rSCAN run on CsK2Br3 in I4/mmm finished: electron effective mass m* = 0.39 m_0
DFT (r2SCAN) run on KNaHfF6 in P312 finished: static εr = 5
DFT (PBEsol) run on Cu4Sn2Se3STe2 in P1 finished: B0 = 62 GPa
hybrid DFT (HSE06) run on Au-Cu-In compound Au4CuIn in C2/m, constrained to the Au4AgIn lattice finished: computed energy band gap = 0.0 eV
DFT (r2SCAN) run on Hf3Ge3N8 in R-3m finished: electron effective mass m* = 0.51 m_0
WC run on vacancy-ordered double perovskite Cs2SnCl6 in Fm-3m finished: formation energy per atom = -1.6 eV per atom
DFT-LDA run on Sn6SSeTe4 in P3m1 finished: cell volume per atom = 28 Å³/atom
r2SCAN+SOC run on LaInO3 (lanthanum indium oxide) in P63/mmc, uniaxially strained by -2% along [11-20] finished: strain energy Es = 2.710 meV per atom, tension-positive uniaxial stress = -2.762 GPa